First-principles data

crystal	space group	system	theory	refractive index at 589 nm with excitons
CaMgGeSiN4	I-4	1/1 superlattice	HSE06+BSE	2.344
Li3AgH4Se4	P2	-	HSE06+BSE	2.258
SnSiO4	Cmmm	-	HSE06+BSE	1.963
Ba2H2O2BrCl	P3m1	1/1 superlattice	HSE06+BSE	1.850
CdSiN2	I-42d	-	HSE06+BSE	2.405
Ge4N4SO	Cm	-	G0W0+BSE	2.124
Hf2SiGeO8	I-4m2	1 + 1 superlattice	HSE06+BSE	2.010